First-principles data

monoclinic CeGaSe₂ in #11 by r²SCAN => electrons per atom (filled shells, Se 4p) 4.5, band centre from the valence band top (filled shells, Se 4p) -3.03 eV
GeIrO4 in Cmmm by r²SCAN => electrons per atom (filled shells, O 2p) 4.9, band centre from the Fermi level (filled shells, O 2p) -5.02 eV
triclinic Tl₂B₄O₅(OH)₄·H₂O in #2 by r²SCAN => electrons per atom (filled shells, Tl 6s) 1.9, band centre from the valence band top (filled shells, Tl 6s) -2.22 eV, electrons per atom (filled shells, Tl 6p) 0.5, band centre from the valence band top (filled shells, Tl 6p) -2.55 eV, electrons per atom (filled shells, H 1s) 0.4, band centre from the valence band top (filled shells, H 1s) -6.50 eV
ScNiAs in P63mc by r²SCAN => electrons per atom (filled shells, Sc 3d) 2.0, band centre from the Fermi level (filled shells, Sc 3d) -3.18 eV, electrons per atom (filled shells, Ni 3d) 8.9, band centre from the Fermi level (filled shells, Ni 3d) -2.48 eV, electrons per atom (filled shells, As 4s) 1.6, band centre from the Fermi level (filled shells, As 4s) -12.52 eV
SrPdPtSn2 in P4/nmm by r²SCAN => electrons per atom (filled shells, Pd 4d) 9.4, band centre from the Fermi level (filled shells, Pd 4d) -3.33 eV, electrons per atom (filled shells, Pt 5d) 9.2, band centre from the Fermi level (filled shells, Pt 5d) -3.30 eV, electrons per atom (filled shells, Sn 5s) 1.5, band centre from the Fermi level (filled shells, Sn 5s) -7.60 eV
tetragonal ZrTiAs in #139 by r²SCAN => electrons per atom (filled shells, As 4p) 3.8, band centre from the Fermi level (filled shells, As 4p) -4.26 eV
hexagonal NbIrP in #189 by r²SCAN => electrons per atom (filled shells, Nb 4d) 4.4, band centre from the Fermi level (filled shells, Nb 4d) -2.96 eV, electrons per atom (filled shells, Ir 5d) 7.9, band centre from the Fermi level (filled shells, Ir 5d) -3.87 eV, electrons per atom (filled shells, P 3p) 3.5, band centre from the Fermi level (filled shells, P 3p) -5.80 eV
K3Mg20In14 in Pm-3m by r²SCAN => electrons per atom (filled shells, K 3p) 6.0, band centre from the Fermi level (filled shells, K 3p) -15.22 eV, electrons per atom (filled shells, In 5s) 1.4, band centre from the Fermi level (filled shells, In 5s) -5.86 eV, electrons per atom (filled shells, In 5p) 3.3, band centre from the Fermi level (filled shells, In 5p) -2.34 eV
orthorhombic SrCu₂OSe in #63 by r²SCAN => electrons per atom (filled shells, Cu 3d) 9.8, band centre from the Fermi level (filled shells, Cu 3d) -2.66 eV, electrons per atom (filled shells, O 2p) 5.3, band centre from the Fermi level (filled shells, O 2p) -4.20 eV, electrons per atom (filled shells, Se 4p) 5.0, band centre from the Fermi level (filled shells, Se 4p) -4.87 eV
monoclinic SrLaMnFeO₆ in #8 by r2SCAN+U => electrons per atom (filled shells, La 5d) 1.1, band centre from the valence band top (filled shells, La 5d) -3.04 eV, electrons per atom (filled shells, La 4f) 0.2, band centre from the valence band top (filled shells, La 4f) -2.14 eV, electrons per atom (filled shells, Mn 3d) 4.8, band centre from the valence band top (filled shells, Mn 3d) -4.09 eV
triclinic C₂₂H₁₀Br₂F₄ in #2 by r2SCAN+rVV10 => electrons per atom (filled shells, C 2p) 2.7, band centre from the valence band top (filled shells, C 2p) -5.28 eV, electrons per atom (filled shells, H 1s) 0.7, band centre from the valence band top (filled shells, H 1s) -6.09 eV, electrons per atom (filled shells, Br 4p) 4.9, band centre from the valence band top (filled shells, Br 4p) -3.37 eV
monoclinic Sc₂AgSn₃ in #15 by r²SCAN => electrons per atom (filled shells, Sn 5p) 2.9, band centre from the Fermi level (filled shells, Sn 5p) -2.80 eV
monoclinic ZnIn₅Ga₄ in #12 by r²SCAN => electrons per atom (filled shells, Ga 4s) 1.3, band centre from the Fermi level (filled shells, Ga 4s) -5.55 eV, electrons per atom (filled shells, Ga 4p) 2.0, band centre from the Fermi level (filled shells, Ga 4p) -3.95 eV
Rb3K3SrI8 in R-3m by r2SCAN+rVV10 => electrons per atom (filled shells, Rb 4p) 6.0, band centre from the valence band top (filled shells, Rb 4p) -9.41 eV, electrons per atom (filled shells, K 3p) 6.0, band centre from the valence band top (filled shells, K 3p) -12.24 eV, electrons per atom (filled shells, I 5p) 5.7, band centre from the valence band top (filled shells, I 5p) -0.57 eV
orthorhombic SrLaGa in #63 by r²SCAN => electrons per atom (filled shells, La 5d) 2.2, band centre from the Fermi level (filled shells, La 5d) -1.18 eV, electrons per atom (filled shells, La 4f) 0.1, band centre from the Fermi level (filled shells, La 4f) -0.86 eV, electrons per atom (filled shells, Ga 4s) 1.2, band centre from the Fermi level (filled shells, Ga 4s) -5.76 eV
monoclinic LiIn₂PaSe₄ in #10 by r2SCAN+rVV10 => electrons per atom (filled shells, Se 4p) 4.4, band centre from the valence band top (filled shells, Se 4p) -2.76 eV
CsUO2(SeO3)Cl in P21/c by r²SCAN => electrons per atom (filled shells, Cs 5p) 6.0, band centre from the valence band top (filled shells, Cs 5p) -5.79 eV, electrons per atom (filled shells, U 6d) 1.7, band centre from the valence band top (filled shells, U 6d) -3.15 eV, electrons per atom (filled shells, U 5f) 2.6, band centre from the valence band top (filled shells, U 5f) -1.70 eV
orthorhombic Rb₃TeBr in #62 by r2SCAN+rVV10 => electrons per atom (filled shells, Br 4p) 5.8, band centre from the valence band top (filled shells, Br 4p) -2.94 eV
orthorhombic SrPbTi₂O₆ in #38 by r²SCAN => electrons per atom (filled shells, O 2p) 5.0, band centre from the valence band top (filled shells, O 2p) -2.76 eV
tetragonal CoRu₂B₂ in #127 by r²SCAN => electrons per atom (filled shells, Co 3d) 7.7, band centre from the Fermi level (filled shells, Co 3d) -2.55 eV, electrons per atom (filled shells, Ru 4d) 7.1, band centre from the Fermi level (filled shells, Ru 4d) -3.67 eV, electrons per atom (filled shells, B 2p) 2.5, band centre from the Fermi level (filled shells, B 2p) -5.34 eV
monoclinic Mg₅InAl in #15 by r²SCAN => electrons per atom (filled shells, In 5s) 1.7, band centre from the Fermi level (filled shells, In 5s) -5.75 eV, electrons per atom (filled shells, In 5p) 3.5, band centre from the Fermi level (filled shells, In 5p) -2.60 eV, electrons per atom (filled shells, Al 3p) 3.4, band centre from the Fermi level (filled shells, Al 3p) -2.51 eV
C14H16N2S4 in C2/c by r2SCAN+rVV10 => electrons per atom (filled shells, S 3p) 3.9, band centre from the valence band top (filled shells, S 3p) -2.78 eV
cubic Sc₆Sn₂B in #225 by r²SCAN => electrons per atom (filled shells, B 2p) 2.8, band centre from the Fermi level (filled shells, B 2p) -2.05 eV
Ca2Ni4Sb3As in P-4m2 by r²SCAN => electrons per atom (filled shells, As 4s) 1.8, band centre from the Fermi level (filled shells, As 4s) -11.34 eV, electrons per atom (filled shells, As 4p) 3.8, band centre from the Fermi level (filled shells, As 4p) -3.99 eV